Computed values

At the r²SCAN+U level, the (311) facet of titanium vanadium oxide TiV2O4 (space group Fd-3m) shows a surface energy of 1.62 J/m2.
According to r²SCAN+rVV10, Bi3SbTe2 (001) (space group C2/c) has a surface energy of 0.39 J/m2.
At the r²SCAN+rVV10 level, the (111) facet of MgIn2Bi intermetallic (space group P4/mmm) shows a surface energy of 0.47 J/m2.
At the r²SCAN level, the (011) facet of La3Al2 intermetallic (space group Imm2) shows a surface energy of 0.87 J/m2.
At the r²SCAN level, ZnGa2GeN4 (110) (space group Pmn21) shows a surface energy of 1.68 J/m2.
At the r²SCAN+rVV10 level, the (142) surface of Ga3PSe3 (space group Pmn21) shows a surface energy of 0.73 J/m2.
According to r²SCAN, the (113) facet of HfCoGa5 intermetallic (space group P4/mmm) (treated as non-magnetic) has a surface energy of 1.16 J/m2.
At the GGA-PBEsol level, rock-salt protactinium monocarbide (100) shows a surface energy of 1.48 J/m2.